Computed values

DFT-PBEsol gives CsMnSb [P4/nmm] (remark: doubtful) a ν_VRH of 0.197.
DFT-PBE predicts that La3TiAl2O9 [P4/mmm] (+2% uniaxial strain along [110]) has a calculated band-gap energy of 0.0 eV.